Compound	Space group	Theory	Largest atomic moment [μB]	Magnetisation [T]	Size of the spin polarisation at Fermi level [%]	Lead of parallel spins over the best other order [meV per magnetic atom]
Fe5Co4	I4/mmm	r2SCAN	3.03	2.44	40	208